Relaxed structures from a DFT study of the etch step HF(g) → F (on 1 In) + H (on 1 P) (HF splitting its H-F bond, starting over In and P) on bare InP(110)

They can include metastable forms, forms that only their symmetry keeps from distorting, and reference structures, such as a clean host or a free molecule. Many lattices were held, and may come from another functional. Learned potentials proposed many of the starting structures, and made any amorphous part.

A slab (1 F, 1 H, 30 In and 30 P atoms), relaxed in r2SCAN+rVV10 with the first 24 atoms held:
62
Lattice="12.4857 0 0 0 11.7716 0 0 0 22.5" pbc="T T F"
P 2.082 1.655 6
P 6.243 1.657 6.001
P 10.404 1.655 6
P 2.081 7.543 6.002
P 6.243 7.545 6.001
P 10.405 7.543 6.002
In 0 0.414 6.651
In 4.163 0.413 6.651
In 8.323 0.413 6.651
In 0 6.3 6.651
In 4.162 6.301 6.651
In 8.323 6.301 6.651
In 2.083 2.927 8.23
In 6.243 2.928 8.231
In 10.403 2.927 8.23
In 2.08 8.813 8.234
In 6.243 8.815 8.232
In 10.406 8.813 8.234
P 0 4.403 8.308
P 4.162 4.407 8.311
P 8.323 4.407 8.311
P 0 10.293 8.313
P 4.161 10.292 8.313
P 8.325 10.292 8.313
In 4.149 0.025 10.387
In 8.317 0.012 10.405
P 2.066 1.51 10.385
P 6.238 1.517 10.393
P 10.408 1.498 10.385
In 0.011 5.869 10.405
In 4.146 5.892 10.387
In 8.345 5.892 10.384
P 2.073 7.392 10.4
P 6.249 7.365 10.366
P 10.421 7.39 10.402
In 0 11.767 10.408
P 4.15 4.369 12.449
P 8.321 4.36 12.435
In 6.197 8.916 12.398
P 4.138 10.353 12.448
P 0.035 4.373 12.485
In 2.101 8.846 12.538
In 10.4 8.833 12.541
P -0.001 10.299 12.507
P 8.32 10.312 12.511
In 2.107 2.82 12.61
In 6.222 2.861 12.603
In 10.431 2.898 12.55
In 3.916 6.197 14.123
In 8.523 6.183 14.112
In 0.003 6.277 14.122
In 0.046 0.418 14.203
In 8.309 0.453 14.193
P 6.221 7.264 14.419
In 4.233 0.133 14.504
P 2.146 1.597 14.836
P 6.244 1.679 14.825
P 10.428 1.658 14.79
P 2.022 7.6 14.823
P 10.436 7.567 14.812
H 6.18 8.181 15.497
F 4.555 10.333 15.731

A slab (1 F, 1 H, 30 In and 30 P atoms), relaxed in r2SCAN+rVV10 with the first 24 atoms held:
62
Lattice="12.4857 0 0 0 11.7716 0 0 0 22.5" pbc="T T F"
P 2.082 1.655 6
P 6.243 1.657 6.001
P 10.404 1.655 6
P 2.081 7.543 6.002
P 6.243 7.545 6.001
P 10.405 7.543 6.002
In 0 0.414 6.651
In 4.163 0.413 6.651
In 8.323 0.413 6.651
In 0 6.3 6.651
In 4.162 6.301 6.651
In 8.323 6.301 6.651
In 2.083 2.927 8.23
In 6.243 2.928 8.231
In 10.403 2.927 8.23
In 2.08 8.813 8.234
In 6.243 8.815 8.232
In 10.406 8.813 8.234
P 0 4.403 8.308
P 4.162 4.407 8.311
P 8.323 4.407 8.311
P 0 10.293 8.313
P 4.161 10.292 8.313
P 8.325 10.292 8.313
In 4.157 0.03 10.381
In 8.324 0.02 10.392
In 12.481 0.02 10.393
P 2.075 1.52 10.397
P 6.244 1.521 10.396
P 10.4 1.525 10.402
In 0.01 5.868 10.403
In 4.156 5.878 10.397
In 8.339 5.88 10.4
P 2.08 7.381 10.387
P 6.25 7.361 10.364
P 10.417 7.38 10.391
P 4.16 10.287 12.419
P 0.023 4.383 12.494
P 4.162 4.389 12.481
P 8.311 4.427 12.508
In 2.081 8.816 12.531
In 6.235 8.823 12.462
In 10.408 8.819 12.531
P 0.002 10.295 12.467
P 8.325 10.291 12.466
In 2.104 2.871 12.603
In 6.245 2.906 12.582
In 10.404 2.937 12.575
In 8.345 0.409 14.145
In 4.101 6.293 14.115
In 12.477 6.297 14.129
In 0.034 0.398 14.158
In 8.339 6.342 14.151
In 4.236 0.246 14.252
P 6.191 7.558 14.709
P 2.144 1.571 14.817
P 6.264 1.636 14.793
P 10.431 1.64 14.789
P 2.057 7.564 14.781
P 10.415 7.576 14.788
H 5.337 9.377 15.542
F 4.868 10.184 15.818

A slab (1 F, 1 H, 30 In and 30 P atoms), relaxed in r2SCAN+rVV10 with the first 24 atoms held:
62
Lattice="12.4857 0 0 0 11.7716 0 0 0 22.5" pbc="T T F"
P 2.082 1.655 6
P 6.243 1.657 6.001
P 10.404 1.655 6
P 2.081 7.543 6.002
P 6.243 7.545 6.001
P 10.405 7.543 6.002
In 0 0.414 6.651
In 4.163 0.413 6.651
In 8.323 0.413 6.651
In 0 6.3 6.651
In 4.162 6.301 6.651
In 8.323 6.301 6.651
In 2.083 2.927 8.23
In 6.243 2.928 8.231
In 10.403 2.927 8.23
In 2.08 8.813 8.234
In 6.243 8.815 8.232
In 10.406 8.813 8.234
P 0 4.403 8.308
P 4.162 4.407 8.311
P 8.323 4.407 8.311
P 0 10.293 8.313
P 4.161 10.292 8.313
P 8.325 10.292 8.313
In 0.002 0.008 10.394
In 4.161 0.007 10.395
In 8.323 0.008 10.393
P 2.082 1.508 10.39
P 6.241 1.507 10.396
P 10.404 1.506 10.39
In 4.164 5.893 10.394
In 8.322 5.896 10.392
In 12.484 5.892 10.387
P 2.08 7.389 10.388
P 6.243 7.395 10.394
P 10.405 7.393 10.39
In 6.24 2.937 12.545
In 10.405 2.926 12.546
P -0.001 4.406 12.467
P 4.156 4.407 12.479
P 8.325 4.406 12.471
In 2.079 8.804 12.547
In 10.407 8.81 12.549
P 0.001 10.291 12.475
P 4.158 10.28 12.463
P 8.324 10.284 12.469
In 2.078 2.922 12.551
In 6.24 8.808 12.559
In 0.004 0.412 14.139
In 8.339 0.409 14.124
In -0.001 6.295 14.133
In 4.159 6.303 14.143
In 8.324 6.297 14.134
In 4.133 0.362 14.163
P 6.245 1.638 14.759
P 2.077 1.661 14.781
P 10.407 1.657 14.783
P 2.076 7.542 14.785
P 6.246 7.538 14.791
P 10.405 7.539 14.783
F 4.708 11.095 16.383
H 5.426 11.698 16.453

A slab (1 F, 1 H, 30 In and 30 P atoms), relaxed in r2SCAN+rVV10 with the first 24 atoms held:
62
Lattice="12.4857 0 0 0 11.7716 0 0 0 22.5" pbc="T T F"
P 2.082 1.655 6
P 6.243 1.657 6.001
P 10.404 1.655 6
P 2.081 7.543 6.002
P 6.243 7.545 6.001
P 10.405 7.543 6.002
In 0 0.414 6.651
In 4.163 0.413 6.651
In 8.323 0.413 6.651
In 0 6.3 6.651
In 4.162 6.301 6.651
In 8.323 6.301 6.651
In 2.083 2.927 8.23
In 6.243 2.928 8.231
In 10.403 2.927 8.23
In 2.08 8.813 8.234
In 6.243 8.815 8.232
In 10.406 8.813 8.234
P 0 4.403 8.308
P 4.162 4.407 8.311
P 8.323 4.407 8.311
P 0 10.293 8.313
P 4.161 10.292 8.313
P 8.325 10.292 8.313
In 0 0.022 10.392
In 4.167 0.031 10.381
In 8.328 0.018 10.393
P 2.079 1.523 10.397
P 6.249 1.519 10.397
P 10.408 1.525 10.402
In 4.17 5.879 10.397
In 8.313 5.873 10.406
In 12.469 5.876 10.396
P 2.074 7.358 10.363
P 6.243 7.385 10.389
P 10.394 7.381 10.391
P 4.164 10.288 12.418
P 0.007 4.426 12.507
P 4.163 4.389 12.481
P 8.299 4.386 12.497
In 2.091 8.821 12.459
In 6.244 8.819 12.534
In 10.404 8.82 12.532
P 0.002 10.292 12.466
P 8.324 10.295 12.467
In 2.075 2.912 12.581
In 6.22 2.87 12.605
In 10.402 2.936 12.576
In 12.469 0.408 14.144
In 4.227 6.292 14.116
In 8.338 6.299 14.134
In 4.081 0.249 14.249
In 8.289 0.396 14.16
In 12.475 6.34 14.152
P 2.136 7.556 14.707
P 2.057 1.643 14.793
P 6.177 1.569 14.817
P 10.38 1.638 14.789
P 6.269 7.565 14.784
P 10.401 7.577 14.79
H 2.97 9.376 15.533
F 3.429 10.19 15.807
